Computed values

formula & symmetry & case & functional & remark & result \\
\hline
dissociative electron capture by gaseous XeF$_2$ to form atomic fluorine and XeF⁻ (a loose cluster of fragments) & - & - & B2GP-PLYP-D3(BJ)//ωB97X-D3(BJ) & not checked against measurements & thermochemical threshold E$_{th}$(0 K) -1.15 eV \\
the gas-phase reaction W(C6H6)(CO)3 → W(C6H6)(CO)2 + CO & - & - & PBE0-D3(BJ) & this method missed its lab check; a ground state's spin is unsure & DH_298 (bond dissociation enthalpy) 267.8 kJ/mol; reaction entropy at a temperature of 298 K and a pressure of 1 bar 158 J/(mol K) \\
gas-phase reaction WO2(OiPr)2 → WO2(OH)(OiPr) + propene & - & - & transition-state theory on CCSD(T)//PBE0-D3(BJ) & not checked against measurements & log10 k∞ (s⁻¹) at 200 °C -10.3; log10 k∞ (s⁻¹) at 300 °C -6.0; log10 k∞ (s⁻¹) at 400 °C -3.0 \\
Zr2Si & I4/mcm & r2SCAN structure & PBEsol + Boltzmann transport with a constant relaxation time & the same calculation in r2SCAN missed its lab check on Hall coefficients for a constant mean free path; a component's sign depends on the scattering that is assumed; so anisotropic that a polycrystal's value can lie far from the mean & ordinary Hall coefficient R$_0$ at 295 K in a weak field parallel to a (negative for electron-like carriers) 0.673 ×10⁻¹⁰ m³/C; low-field ordinary Hall coeff. (295 K, B ∥ c, n-type negative) 13.6 ×10⁻¹⁰ m³/C; directional mean of the ordinary Hall coefficient for ω$_{cτ}$ ≪ 1 at 295 K (R$_H$ < 0 for electrons) 4.97 ×10⁻¹⁰ m³/C \\
cubic Al$_3$Sc (scandium trialuminide) & Pm$\bar{3}$m, #221 & O atoms randomly occupying interstitial sites, mean over directions with stationary atoms, 5.8 defects for every 100 sites of the host lattice & PBEsol + Kubo-Greenwood & not checked against measurements & electrical resistivity in the T → 0 limit 84.9 μΩ·cm; concentration-normalised residual resistivity of the defects 15 μΩ cm per % of sites \\
w-aluminum nitride & - & Al$_{N}$, charge +1, spin 3/2, about C3v symmetry, nucleus: Al with 3 N at 1.85 to 1.86 Å and 1 Al at 2.37 Å, 2.37 Å from the atom with the most spin, mean of 3 alike & PBEsol on HSE06 geometries & - & ²⁷Al nuclear quadrupole coupling constant (NQCC) 7.96 MHz; atomic spin population (Voronoi partitioning) 0.234 electrons \\
wz-CoO(0001) with 5.7 bridging OH nm⁻², as a model of the native oxide on cobalt & - & reaction HfCl4 → HfCl3* + Cl* at a full inhibitor layer of acetylacetone (enol) (bound by Hacac + OH* → C5H7O2* + H2O; 2.8 per nm²), 1.40 nm² surface unit cell, gas-phase pressure of 10 Pa & transition-state theory on HSE06-D3(BJ)//r2SCAN+rVV10 & not checked against measurements; an unconfirmed saddle; other bonds change too; the product can fall back, so it assumes a further step that takes 1 s; with estimated vibrations & lg(r$_{net}$ / s⁻¹) per site, competing pathways excluded, T = 150 °C 4.1; lg(r$_{net}$ / s⁻¹) per site, competing pathways excluded, T = 250 °C 4.0; lg(r$_{net}$ / s⁻¹) per site, competing pathways excluded, T = 350 °C 3.7 \\
interstitial hydrogen in the (101)[010] symmetrical tilt boundary of θ-phase CuAl$_2$ & - & 4.34 solute atoms/nm² & r²SCAN & a lower structure of the clean boundary exists & shortest hydrogen-aluminum distance 1.65 Å; increase in normal expansion over the pure, solute-free grain boundary 0.16 Å \\